Simulation summary

With r²SCAN on r²SCAN+rVV10 geometries, we obtain for a surface Mo atom (bonded to H and 10 Mo, and to Si of the adsorbate; level with the adsorbate-free surface's top heavy atom) beside the adsorbed product of the step SiHMe3 → SiMe3* + H* on bare Mo(110) (coverage 0.89 per nm²) (remark: the product may have lower forms) an initial-state Bader charge of Mo (no core hole) of 0.16 e and a Mo Bader charge (core-hole state, incl. hole charge) of -0.31 e.